Simulation summary

PBE0-D3(BJ) predicts that gaseous GeH2F2 has a dipole moment of 2.71 D, a HOMO energy of -10.07 eV, a calculated HOMO-LUMO gap of 9.62 eV, a zero-point energy of 53.7 kJ/mol, a standard entropy at 298 K of 277 J/(mol K) and a harmonic wavenumber of the strongest infrared band of 717 cm-1.

ωB97X-D3(BJ) predicts that gaseous MoH(cyclo[CH2CHCHCHCHCHCH])(OSiH2OSiH2OH)(CO)2 (remark: a species has a lower, rearranged form) has a dipole moment of 5.60 D.

ωB97M-V without VV10//ωB97X-D3(BJ) gives gaseous WF4(NH2) (name: amidotetrafluorotungsten) a dipole moment of 2.57 D.

scalar-relativistic r²SCAN predicts that the Sb + Pb system (two neutral atoms in free space) (for the lowest state found, signed by the polarity of the lead end) has a dipole moment (0.9 Å apart) of -0.38 D, a dipole moment (1 Å apart) of -0.32 D, a dipole moment (1.1 Å apart) of -0.41 D, a dipole moment (1.2 Å apart) of -0.31 D, a dipole moment (1.3 Å apart) of -0.15 D and a dipole moment (1.4 Å apart) of -0.01 D.

ωB97M-V without VV10//ωB97X-D3(BJ) gives gaseous Zr(NMe2)2(OH)2 (name: bis(dimethylamido)dihydroxozirconium) a dipole moment of 0.14 D.

ωB97M-V without VV10//ωB97X-D3(BJ) predicts that gaseous In(acac) (name: (acetylacetonato)indium) has a dipole moment of 1.82 D.

PBE0-D3(BJ) gives gaseous WEtF5 a dipole moment of 2.45 D, a HOMO energy of -8.97 eV, a calculated HOMO-LUMO gap of 5.06 eV, a zero-point energy of 201.8 kJ/mol, a standard entropy at 298 K of 425 J/(mol K) and a harmonic wavenumber of the strongest infrared band of 700 cm-1.

ωB97M-V without VV10//ωB97X-D3(BJ) gives gaseous Mg(NEt2)(OH) (name: (diethylamido)(hydroxo)magnesium) a dipole moment of 0.36 D.

ωB97X-D3(BJ) predicts that gaseous Mo(OOH)F5 has a dipole moment of 1.56 D.

PBE0-D3(BJ) predicts that gaseous CH3F has a dipole moment of 1.78 D, a HOMO energy of -9.87 eV, a calculated HOMO-LUMO gap of 9.78 eV, a zero-point energy of 103.2 kJ/mol, a standard entropy at 298 K of 223 J/(mol K) and a harmonic wavenumber of the strongest infrared band of 1090 cm-1.

PBE0-D3(BJ) predicts that gaseous Ta(iPr)Cl4 has a dipole moment of 2.21 D, a HOMO energy of -8.13 eV, a calculated HOMO-LUMO gap of 4.99 eV, a zero-point energy of 257.5 kJ/mol, a standard entropy at 298 K of 479 J/(mol K) and a harmonic wavenumber of the strongest infrared band of 361 cm-1.

scalar-relativistic r²SCAN gives an isolated pair of neutral Zr and Rh atoms (lowest electronic state found, positive if the Rh end is positive) a dipole moment (0.7 Å apart) of -4.38 D, a dipole moment (0.8 Å apart) of -3.21 D, a dipole moment (0.9 Å apart) of -3.42 D, a dipole moment (1 Å apart) of -3.67 D, a dipole moment (1.1 Å apart) of -3.72 D and a dipole moment (1.2 Å apart) of -3.43 D.

scalar-relativistic r²SCAN predicts that the Ru + I system (two neutral atoms in free space) (for the lowest state found, signed by the polarity of the iodine end) has a dipole moment (0.35 Å apart) of -3.35 D, a dipole moment (0.4 Å apart) of -3.40 D, a dipole moment (0.45 Å apart) of -3.78 D, a dipole moment (0.5 Å apart) of -4.15 D, a dipole moment (0.6 Å apart) of 0.47 D and a dipole moment (0.7 Å apart) of 0.63 D.

scalar-relativistic r²SCAN predicts that the H + Mo system (two neutral atoms in free space) (for the lowest state found, signed by the polarity of the molybdenum end) has a dipole moment (0.05 Å apart) of 0.20 D, a dipole moment (0.07 Å apart) of 0.11 D, a dipole moment (0.1 Å apart) of 0.06 D, a dipole moment (0.125 Å apart) of 0.09 D, a dipole moment (0.15 Å apart) of 0.13 D and a dipole moment (0.2 Å apart) of 0.19 D.

rev-vdW-DF2 predicts that gaseous Ir(C7H5O2)(CO)2 (C7H5O2 has SMILES O=c1cccccc1[O-]) (from the crystal with space group P21/c, 4 formula units per primitive cell, hypothetical packing copied from the Rh analogue) has a dipole moment of 7.01 D, a mean Ir-C bond length of 1.845 Å and a mean Ir-O bond length of 2.042 Å.

PBE0-D3(BJ) predicts that gaseous Ba(EtCp)2 has a dipole moment of 4.07 D, a HOMO energy of -5.57 eV, a calculated HOMO-LUMO gap of 4.69 eV, a zero-point energy of 729.4 kJ/mol, a standard entropy at 298 K of 536 J/(mol K) and a harmonic wavenumber of the strongest infrared band of 761 cm-1.

ωB97M-V without VV10//ωB97X-D3(BJ) gives gaseous SnH3(NCO) (name: trihydrido(isocyanato)tin) a dipole moment of 3.61 D.

ωB97M-V without VV10//ωB97X-D3(BJ) predicts that gaseous Si(OH)(OMe)2 (name: hydroxodimethoxosilicon) has a dipole moment of 0.87 D.

ωB97M-V without VV10//ωB97X-D3(BJ) predicts that gaseous SbCl3(PH3) (name: trichloro(phosphine)antimony) has a dipole moment of 4.00 D.

ωB97M-V without VV10//ωB97X-D3(BJ) predicts that gaseous SiHCl2I (name: dichloroiodosilane) has a dipole moment of 0.72 D.

ωB97M-V without VV10//ωB97X-D3(BJ) gives gaseous SiH2(py) (name: dihydrido(pyridine)silicon) a dipole moment of 6.70 D.

scalar-relativistic r²SCAN predicts that an isolated pair of neutral Ar and Kr atoms (lowest electronic state found, positive if the Kr end is positive) has a dipole moment (1.1 Å apart) of 0.20 D, a dipole moment (1.2 Å apart) of 0.52 D, a dipole moment (1.3 Å apart) of 0.69 D, a dipole moment (1.4 Å apart) of -0.85 D, a dipole moment (1.5 Å apart) of 0.04 D and a dipole moment (1.6 Å apart) of -0.89 D.

scalar-relativistic r²SCAN predicts that the Ta + Re system (two neutral atoms in free space) (for the lowest state found, signed by the polarity of the rhenium end) has a dipole moment (1 Å apart) of -0.26 D, a dipole moment (1.1 Å apart) of -0.35 D, a dipole moment (1.2 Å apart) of -0.38 D, a dipole moment (1.3 Å apart) of -0.47 D, a dipole moment (1.4 Å apart) of -0.61 D and a dipole moment (1.5 Å apart) of -0.76 D.

PBE0-D3(BJ) gives gaseous RhF3 a dipole moment of 2.39 D, a HOMO energy of -9.05 eV, a calculated HOMO-LUMO gap of 3.88 eV, a zero-point energy of 15.4 kJ/mol, a standard entropy at 298 K of 317 J/(mol K) and a harmonic wavenumber of the strongest infrared band of 727 cm-1.